{"compound": "NaLa7Ru3Rh4Si5", "space_group": "Imm2, orthorhombic", "method": "r²SCAN", "net magnetic moment [μB/atom]": 0.00}
{"compound": "CaHfSiO5", "space_group": "C2/c", "method": "r²SCAN", "net magnetic moment [μB/atom]": 0.00}
{"compound": "Ti4Pt2C3", "space_group": "R-3m, rhombohedral", "method": "r²SCAN", "net magnetic moment [μB/atom]": 0.00}
{"compound": "NaPtGa2", "space_group": "R-3m, rhombohedral", "method": "r²SCAN", "net magnetic moment [μB/atom]": 0.00}
{"compound": "NaNiBi", "space_group": "Pnma", "method": "r²SCAN", "net magnetic moment [μB/atom]": 0.00}
{"compound": "BaCu3Ni4(P2O7)4", "space_group": "P2, monoclinic", "method": "r2SCAN+U", "net magnetic moment [μB/atom]": 0.02}
{"compound": "Al2V2O7", "space_group": "C2/c, monoclinic", "method": "HSE06", "remark": "the magnetic order is undecided", "net magnetic moment [μB/atom]": 0.18}
{"compound": "Mg2TaN3", "space_group": "Fddd", "method": "r²SCAN", "net magnetic moment [μB/atom]": 0.00}
{"compound": "Hf3GeN", "space_group": "Cmcm", "method": "r²SCAN", "net magnetic moment [μB/atom]": 0.00}
{"compound": "SrCu2SiS4", "space_group": "P3121, trigonal", "method": "r²SCAN", "net magnetic moment [μB/atom]": 0.00}
{"compound": "KNa2SrPd6B2", "space_group": "P6/mmm, hexagonal", "method": "r²SCAN", "net magnetic moment [μB/atom]": 0.00}
{"compound": "Pb2Sb3O9Cl", "space_group": "R-3", "method": "HSE06+D3", "net magnetic moment [μB/atom]": 0.00}
{"compound": "BaTi6Ta3C6O6", "space_group": "C2/m, monoclinic", "method": "r²SCAN", "net magnetic moment [μB/atom]": 0.00}
{"compound": "Zn6CF16", "space_group": "I-43m, cubic", "method": "r²SCAN", "net magnetic moment [μB/atom]": 0.00}
{"compound": "Fe9Ga", "space_group": "P4/m, tetragonal", "method": "r²SCAN", "net magnetic moment [μB/atom]": 2.32}
{"compound": "MgTi36InSi16N18", "space_group": "Amm2, orthorhombic", "method": "r²SCAN", "net magnetic moment [μB/atom]": 0.00}